Simulation summary

With r2SCAN+U, we obtain for KNiAsO4 (space group R-3) a computed lowest direct bandgap of 3.77 eV.